GaPO4 (Cmcm, no. 63), without spin polarization; DFT-r2SCAN; ΔH_f -2.23 eV atom⁻¹; vs experiment: GaPO4 (trigonal, P3121): formation enthalpy -1413 kJ/mol
FeS (Cmc21, no. 36); r²SCAN+rVV10; calculated E_gap 0.74 eV; vs experiment: FeS (P-62c): band gap 0.1 eV (p-type)